DFT results

CaF2-type NiSi2, under uniaxial strain of -2.25% in the [110] direction, other dimensions fixed
functional: GGA-PBEsol
calculated band gap: 0.00 eV

LiMgF3 (Pm-3m)
functional: GW (G₀W₀@PBE)
calculated band gap: 9.95 eV

TaNiAl2 (I4/mmm), under an applied pressure of 4.5 GPa
functional: GGA-PBE
calculated band gap: 0.00 eV

FeBr3 (R-3)
functional: r2SCAN+rVV10
calculated band gap: 1.11 eV